Computed values

Within transition-state theory with Eckart tunneling on PBE0-D3(BJ)//ωB97X-D3(BJ), the gas-phase ligand exchange SiH3N(CH3)2 + SiH(CH3)3 → SiH4 + Si(CH3)3(N(CH3)2) (remark: not checked against measurements) is found to have a common logarithm of the high-pressure limiting rate coefficient in cm³ molecule⁻¹ s⁻¹ at 100 °C of -31.3, a common logarithm of the high-pressure limiting rate coefficient in cm³ molecule⁻¹ s⁻¹ at 200 °C of -28.1, a common logarithm of the high-pressure limiting rate coefficient in cm³ molecule⁻¹ s⁻¹ at 300 °C of -25.9 and a common logarithm of the high-pressure limiting rate coefficient in cm³ molecule⁻¹ s⁻¹ at 400 °C of -24.4. the gas-phase protolysis TiHCpCl2 + H2 → TiH2CpCl + HCl was studied in transition-state theory with Eckart tunneling on ωB97M-V//ωB97X-D3(BJ) (remark: this method missed its lab check on rates), where its common logarithm of the high-pressure limiting rate coefficient in cm³ molecule⁻¹ s⁻¹ at 100 °C equals -34.5, its common logarithm of the high-pressure limiting rate coefficient in cm³ molecule⁻¹ s⁻¹ at 200 °C equals -29.6, its common logarithm of the high-pressure limiting rate coefficient in cm³ molecule⁻¹ s⁻¹ at 300 °C equals -26.4 and its common logarithm of the high-pressure limiting rate coefficient in cm³ molecule⁻¹ s⁻¹ at 400 °C equals -24.2. Within transition-state theory with Eckart tunneling on PBE0-D3(BJ)//ωB97X-D3(BJ), the vapor-phase silylation Rh(acac)(1,5-cod) + SiH2Cl2 → Rh(SiHCl2)(1,5-cod) + Hacac (Hacac: acetylacetone (enol), acac: acetylacetonate, cod: 1,5-cyclooctadiene) (remark: not checked against measurements) is found to have a common logarithm of the high-pressure limiting rate coefficient in cm³ molecule⁻¹ s⁻¹ at 100 °C of -23.1, a common logarithm of the high-pressure limiting rate coefficient in cm³ molecule⁻¹ s⁻¹ at 200 °C of -21.3, a common logarithm of the high-pressure limiting rate coefficient in cm³ molecule⁻¹ s⁻¹ at 300 °C of -20.2 and a common logarithm of the high-pressure limiting rate coefficient in cm³ molecule⁻¹ s⁻¹ at 400 °C of -19.3. the gas-phase conversion of TaH(CH3O)4 to TaH2(CH3O)3 via protonolysis by H2 with release of CH3OH was studied in transition-state theory with Eckart tunneling on PW6B95-D3(BJ)//ωB97X-D3(BJ) (remark: the same calculation in ωB97M-V missed its lab check on rates), where its common logarithm of the high-pressure limiting rate coefficient in cm³ molecule⁻¹ s⁻¹ at 100 °C equals -29.9, its common logarithm of the high-pressure limiting rate coefficient in cm³ molecule⁻¹ s⁻¹ at 200 °C equals -26.2, its common logarithm of the high-pressure limiting rate coefficient in cm³ molecule⁻¹ s⁻¹ at 300 °C equals -23.7 and its common logarithm of the high-pressure limiting rate coefficient in cm³ molecule⁻¹ s⁻¹ at 400 °C equals -22.0. Within transition-state theory with Eckart tunneling on ωB97M-V//ωB97X-D3(BJ), the bimolecular gas-phase exchange HfCl4 + BBr3 → HfBrCl3 + BBr2Cl (remark: not checked against measurements) is found to have a common logarithm of the high-pressure limiting rate coefficient in cm³ molecule⁻¹ s⁻¹ at 100 °C of -16.0, a common logarithm of the high-pressure limiting rate coefficient in cm³ molecule⁻¹ s⁻¹ at 200 °C of -15.8, a common logarithm of the high-pressure limiting rate coefficient in cm³ molecule⁻¹ s⁻¹ at 300 °C of -15.6 and a common logarithm of the high-pressure limiting rate coefficient in cm³ molecule⁻¹ s⁻¹ at 400 °C of -15.5. the gas-phase protolysis Ti(CH3O)2I2 + CH3OH → Ti(CH3O)3I + HI was studied in transition-state theory with Eckart tunneling on PBE0-D3(BJ)//ωB97X-D3(BJ) (remark: the same calculation in ωB97M-V missed its lab check on rates), where its common logarithm of the high-pressure limiting rate coefficient in cm³ molecule⁻¹ s⁻¹ at 100 °C equals -13.9, its common logarithm of the high-pressure limiting rate coefficient in cm³ molecule⁻¹ s⁻¹ at 200 °C equals -14.1, its common logarithm of the high-pressure limiting rate coefficient in cm³ molecule⁻¹ s⁻¹ at 300 °C equals -14.2 and its common logarithm of the high-pressure limiting rate coefficient in cm³ molecule⁻¹ s⁻¹ at 400 °C equals -14.2. the gas-phase ligand exchange Ni(acac)2 + Al(CH3)2Cl → Ni(acac)Cl + Al(acac)(CH3)2 (acac: acetylacetonate) was studied in transition-state theory with Eckart tunneling on ωB97M-V//ωB97X-D3(BJ) (remark: not checked against measurements; in ωB97M-V at 300 °C it's limited by collisions, so only an upper bound; a ground state's spin is unsure; overstated, as the saddle lies below the reactants), where its common logarithm of the high-pressure limiting rate coefficient in cm³ molecule⁻¹ s⁻¹ at 100 °C equals -9.6, its common logarithm of the high-pressure limiting rate coefficient in cm³ molecule⁻¹ s⁻¹ at 200 °C equals -9.5, its common logarithm of the high-pressure limiting rate coefficient in cm³ molecule⁻¹ s⁻¹ at 300 °C equals -9.7 and its common logarithm of the high-pressure limiting rate coefficient in cm³ molecule⁻¹ s⁻¹ at 400 °C equals -10.5. Within transition-state theory with Eckart tunneling on r²SCAN-D4//ωB97X-D3(BJ), the gas-phase reaction between Nb(CH3)3Cl2 and CH3 yielding Nb(CH2)(CH3)2Cl2 and CH4 by abstraction (remark: not checked against measurements) is found to have a common logarithm of the high-pressure limiting rate coefficient in cm³ molecule⁻¹ s⁻¹ at 100 °C of -14.6, a common logarithm of the high-pressure limiting rate coefficient in cm³ molecule⁻¹ s⁻¹ at 200 °C of -14.2, a common logarithm of the high-pressure limiting rate coefficient in cm³ molecule⁻¹ s⁻¹ at 300 °C of -13.9 and a common logarithm of the high-pressure limiting rate coefficient in cm³ molecule⁻¹ s⁻¹ at 400 °C of -13.7. Within transition-state theory with Eckart tunneling on PW6B95-D3(BJ)//ωB97X-D3(BJ), the gas-phase ligand exchange Rh(Me-amd)(CO)2 + GeH4 → RhH(CO)2 + GeH3N(C(CH3)(NCH3))(CH3) (Me-amd: N,N'-dimethylacetamidinate) (remark: not checked against measurements) is found to have a common logarithm of the high-pressure limiting rate coefficient in cm³ molecule⁻¹ s⁻¹ at 100 °C of -23.9, a common logarithm of the high-pressure limiting rate coefficient in cm³ molecule⁻¹ s⁻¹ at 200 °C of -20.9, a common logarithm of the high-pressure limiting rate coefficient in cm³ molecule⁻¹ s⁻¹ at 300 °C of -19.5 and a common logarithm of the high-pressure limiting rate coefficient in cm³ molecule⁻¹ s⁻¹ at 400 °C of -18.6. the bimolecular gas-phase exchange SiBr4 + SiH(CH3)3 → SiHBr3 + SiBr(CH3)3 was studied in transition-state theory with Eckart tunneling on PW6B95-D3(BJ)//ωB97X-D3(BJ) (remark: not checked against measurements), where its common logarithm of the high-pressure limiting rate coefficient in cm³ molecule⁻¹ s⁻¹ at 100 °C equals -35.3, its common logarithm of the high-pressure limiting rate coefficient in cm³ molecule⁻¹ s⁻¹ at 200 °C equals -30.9, its common logarithm of the high-pressure limiting rate coefficient in cm³ molecule⁻¹ s⁻¹ at 300 °C equals -28.0 and its common logarithm of the high-pressure limiting rate coefficient in cm³ molecule⁻¹ s⁻¹ at 400 °C equals -26.0. Rh(CH2CHCH2)3 + Si2Cl6 → Rh(CH2CHCH2)2(SiCl3) + SiCl3CH2CHCH2 (silylation, gas phase) was studied in transition-state theory with Eckart tunneling on PBE0-D3(BJ)//ωB97X-D3(BJ) (remark: not checked against measurements; part of the path wasn't followed, so the barrier may be higher), where its common logarithm of the high-pressure limiting rate coefficient in cm³ molecule⁻¹ s⁻¹ at 100 °C equals -33.1, its common logarithm of the high-pressure limiting rate coefficient in cm³ molecule⁻¹ s⁻¹ at 200 °C equals -29.6, its common logarithm of the high-pressure limiting rate coefficient in cm³ molecule⁻¹ s⁻¹ at 300 °C equals -27.3 and its common logarithm of the high-pressure limiting rate coefficient in cm³ molecule⁻¹ s⁻¹ at 400 °C equals -25.6. the bimolecular gas-phase exchange NbH3Cl2 + SiH4 → NbH4Cl + SiH3Cl was studied in transition-state theory with Eckart tunneling on PW6B95-D3(BJ)//ωB97X-D3(BJ) (remark: not checked against measurements), where its common logarithm of the high-pressure limiting rate coefficient in cm³ molecule⁻¹ s⁻¹ at 100 °C equals -25.9, its common logarithm of the high-pressure limiting rate coefficient in cm³ molecule⁻¹ s⁻¹ at 200 °C equals -22.2, its common logarithm of the high-pressure limiting rate coefficient in cm³ molecule⁻¹ s⁻¹ at 300 °C equals -20.0 and its common logarithm of the high-pressure limiting rate coefficient in cm³ molecule⁻¹ s⁻¹ at 400 °C equals -19.0. Within transition-state theory with Eckart tunneling on r²SCAN-D4//ωB97X-D3(BJ), the gas-phase ligand exchange Ni(acac)2 + Al(CH3)3 → Ni(acac)(CH3) + Al(acac)(CH3)2 (acac: acetylacetonate) (remark: not checked against measurements; a ground state's spin is unsure; overstated, as the saddle lies below the reactants) is found to have a common logarithm of the high-pressure limiting rate coefficient in cm³ molecule⁻¹ s⁻¹ at 100 °C of -10.3, a common logarithm of the high-pressure limiting rate coefficient in cm³ molecule⁻¹ s⁻¹ at 200 °C of -11.6, a common logarithm of the high-pressure limiting rate coefficient in cm³ molecule⁻¹ s⁻¹ at 300 °C of -12.4 and a common logarithm of the high-pressure limiting rate coefficient in cm³ molecule⁻¹ s⁻¹ at 400 °C of -13.0. the ligand exchange Nb(N(CH3)2)5 + BH3 → NbH(N(CH3)2)4 + BH2N(CH3)2 in the gas phase was studied in transition-state theory with Eckart tunneling on PBE0-D3(BJ)//ωB97X-D3(BJ) (remark: not checked against measurements; in ωB97M-V at 300 °C it's limited by collisions, so only an upper bound; overstated, as the saddle lies below the reactants), where its common logarithm of the high-pressure limiting rate coefficient in cm³ molecule⁻¹ s⁻¹ at 100 °C equals -9.2, its common logarithm of the high-pressure limiting rate coefficient in cm³ molecule⁻¹ s⁻¹ at 200 °C equals -9.2, its common logarithm of the high-pressure limiting rate coefficient in cm³ molecule⁻¹ s⁻¹ at 300 °C equals -9.1 and its common logarithm of the high-pressure limiting rate coefficient in cm³ molecule⁻¹ s⁻¹ at 400 °C equals -9.1. the gas-phase abstraction AlH(CH3)2 + Br → AlH(CH2)(CH3) + HBr was studied in transition-state theory with Eckart tunneling on PW6B95-D3(BJ)//ωB97X-D3(BJ) (remark: the pair may be trapped as a complex), where its common logarithm of the high-pressure limiting rate coefficient in cm³ molecule⁻¹ s⁻¹ at 100 °C equals -15.6, its common logarithm of the high-pressure limiting rate coefficient in cm³ molecule⁻¹ s⁻¹ at 200 °C equals -14.6, its common logarithm of the high-pressure limiting rate coefficient in cm³ molecule⁻¹ s⁻¹ at 300 °C equals -13.8 and its common logarithm of the high-pressure limiting rate coefficient in cm³ molecule⁻¹ s⁻¹ at 400 °C equals -13.3. the gas-phase protolysis IrClF5 + HCl → IrCl2F4 + HF was studied in transition-state theory with Eckart tunneling on PW6B95-D3(BJ)//ωB97X-D3(BJ) (remark: the same calculation in ωB97M-V missed its lab check on rates; one step's saddle wasn't found in DFT; strong spin-orbit coupling is left out), where its common logarithm of the high-pressure limiting rate coefficient in cm³ molecule⁻¹ s⁻¹ at 100 °C equals -22.6, its common logarithm of the high-pressure limiting rate coefficient in cm³ molecule⁻¹ s⁻¹ at 200 °C equals -20.3, its common logarithm of the high-pressure limiting rate coefficient in cm³ molecule⁻¹ s⁻¹ at 300 °C equals -18.9 and its common logarithm of the high-pressure limiting rate coefficient in cm³ molecule⁻¹ s⁻¹ at 400 °C equals -17.8. Within transition-state theory with Eckart tunneling on ωB97M-V//ωB97X-D3(BJ), the abstraction reaction CH3 + Ta(N(CH3)2)5 → Ta(CH3NCH2)(N(CH3)2)4 + CH4 (gas phase) (remark: not checked against measurements) is found to have a common logarithm of the high-pressure limiting rate coefficient in cm³ molecule⁻¹ s⁻¹ at 100 °C of -17.3, a common logarithm of the high-pressure limiting rate coefficient in cm³ molecule⁻¹ s⁻¹ at 200 °C of -16.5, a common logarithm of the high-pressure limiting rate coefficient in cm³ molecule⁻¹ s⁻¹ at 300 °C of -15.9 and a common logarithm of the high-pressure limiting rate coefficient in cm³ molecule⁻¹ s⁻¹ at 400 °C of -15.4. Within transition-state theory with Eckart tunneling on ωB97M-V//ωB97X-D3(BJ), the abstraction reaction CH3 + Co(acac)2 → CH4 + Co(CH3C(O)CHC(CH2)O)(acac) (gas phase) (acac: acetylacetonate) (remark: not checked against measurements) is found to have a common logarithm of the high-pressure limiting rate coefficient in cm³ molecule⁻¹ s⁻¹ at 100 °C of -17.6, a common logarithm of the high-pressure limiting rate coefficient in cm³ molecule⁻¹ s⁻¹ at 200 °C of -16.7, a common logarithm of the high-pressure limiting rate coefficient in cm³ molecule⁻¹ s⁻¹ at 300 °C of -16.0 and a common logarithm of the high-pressure limiting rate coefficient in cm³ molecule⁻¹ s⁻¹ at 400 °C of -15.5. the gas-phase reaction Hf(CH3O)(MeCp)2(CH3) + cyclo[OSiH2OSiH2OSiH2] → Hf(OSiH2OSiH2OSiH2CH3)(CH3O)(MeCp)2 (second reactant: a molecular model of a siloxane ring of three Si; surface modeled: silica) was studied in transition-state theory with Eckart tunneling on PBE0-D3(BJ)//ωB97X-D3(BJ) (remark: not checked against measurements; part of the path wasn't followed, so the barrier may be higher), where its common logarithm of the high-pressure limiting rate coefficient in cm³ molecule⁻¹ s⁻¹ at 100 °C equals -29.7, its common logarithm of the high-pressure limiting rate coefficient in cm³ molecule⁻¹ s⁻¹ at 200 °C equals -26.9, its common logarithm of the high-pressure limiting rate coefficient in cm³ molecule⁻¹ s⁻¹ at 300 °C equals -25.1 and its common logarithm of the high-pressure limiting rate coefficient in cm³ molecule⁻¹ s⁻¹ at 400 °C equals -23.8. the gas-phase protolysis InCp + CH3SH → In(CH3S) + CpH was studied in transition-state theory with Eckart tunneling on r²SCAN-D4//ωB97X-D3(BJ) (remark: the same calculation in ωB97M-V missed its lab check on rates), where its common logarithm of the high-pressure limiting rate coefficient in cm³ molecule⁻¹ s⁻¹ at 100 °C equals -19.1, its common logarithm of the high-pressure limiting rate coefficient in cm³ molecule⁻¹ s⁻¹ at 200 °C equals -17.9, its common logarithm of the high-pressure limiting rate coefficient in cm³ molecule⁻¹ s⁻¹ at 300 °C equals -17.2 and its common logarithm of the high-pressure limiting rate coefficient in cm³ molecule⁻¹ s⁻¹ at 400 °C equals -16.6. Within transition-state theory with Eckart tunneling on r²SCAN-D4//ωB97X-D3(BJ), the gas-phase protolysis Cu(dmap)2 + HN(CH3)2 → Cu(N(CH3)2)(dmap) + Hdmap (Hdmap: 1-dimethylamino-2-propanol, dmap: 1-dimethylamino-2-propoxide) (remark: the same calculation in ωB97M-V missed its lab check on rates) is found to have a common logarithm of the high-pressure limiting rate coefficient in cm³ molecule⁻¹ s⁻¹ at 100 °C of -20.7, a common logarithm of the high-pressure limiting rate coefficient in cm³ molecule⁻¹ s⁻¹ at 200 °C of -19.5, a common logarithm of the high-pressure limiting rate coefficient in cm³ molecule⁻¹ s⁻¹ at 300 °C of -18.8 and a common logarithm of the high-pressure limiting rate coefficient in cm³ molecule⁻¹ s⁻¹ at 400 °C of -18.2. Within transition-state theory with Eckart tunneling on PW6B95-D3(BJ)//ωB97X-D3(BJ), the gas-phase abstraction Zr(N(CH3)2)4 + H → Zr(CH3NCH2)(N(CH3)2)3 + H2 (remark: not checked against measurements) is found to have a common logarithm of the high-pressure limiting rate coefficient in cm³ molecule⁻¹ s⁻¹ at 100 °C of -10.5, a common logarithm of the high-pressure limiting rate coefficient in cm³ molecule⁻¹ s⁻¹ at 200 °C of -10.4, a common logarithm of the high-pressure limiting rate coefficient in cm³ molecule⁻¹ s⁻¹ at 300 °C of -10.3 and a common logarithm of the high-pressure limiting rate coefficient in cm³ molecule⁻¹ s⁻¹ at 400 °C of -10.2. Within transition-state theory with Eckart tunneling on ωB97M-V//ωB97X-D3(BJ), the addition reaction MoOCl4 + H2S → Mo(OH)(SH)Cl4 in the gas phase (remark: not checked against measurements; may be far slower at low pressure) is found to have a common logarithm of the high-pressure limiting rate coefficient in cm³ molecule⁻¹ s⁻¹ at 100 °C of -33.2, a common logarithm of the high-pressure limiting rate coefficient in cm³ molecule⁻¹ s⁻¹ at 200 °C of -29.1, a common logarithm of the high-pressure limiting rate coefficient in cm³ molecule⁻¹ s⁻¹ at 300 °C of -26.4 and a common logarithm of the high-pressure limiting rate coefficient in cm³ molecule⁻¹ s⁻¹ at 400 °C of -24.4. the gas-phase protolysis MoO2Br2 + PH3 → MoO2(PH2)Br + HBr was studied in transition-state theory with Eckart tunneling on ωB97M-V//ωB97X-D3(BJ) (remark: this method missed its lab check on rates), where its common logarithm of the high-pressure limiting rate coefficient in cm³ molecule⁻¹ s⁻¹ at 100 °C equals -30.8, its common logarithm of the high-pressure limiting rate coefficient in cm³ molecule⁻¹ s⁻¹ at 200 °C equals -27.0, its common logarithm of the high-pressure limiting rate coefficient in cm³ molecule⁻¹ s⁻¹ at 300 °C equals -24.6 and its common logarithm of the high-pressure limiting rate coefficient in cm³ molecule⁻¹ s⁻¹ at 400 °C equals -22.8. Within transition-state theory with Eckart tunneling on PW6B95-D3(BJ)//ωB97X-D3(BJ), the gas-phase abstraction Ir(cod)Cp + CH3 → Ir(cyclo[CH2CH2CHCHCH2CHCHCH])Cp + CH4 (cod: 1,5-cyclooctadiene) (remark: not checked against measurements) is found to have a common logarithm of the high-pressure limiting rate coefficient in cm³ molecule⁻¹ s⁻¹ at 100 °C of -16.4, a common logarithm of the high-pressure limiting rate coefficient in cm³ molecule⁻¹ s⁻¹ at 200 °C of -15.8, a common logarithm of the high-pressure limiting rate coefficient in cm³ molecule⁻¹ s⁻¹ at 300 °C of -15.4 and a common logarithm of the high-pressure limiting rate coefficient in cm³ molecule⁻¹ s⁻¹ at 400 °C of -15.1.